Calculations on Mg5Rh6Ge in Immm with r²SCAN yield a formation energy from the elements of -0.58 eV per atom.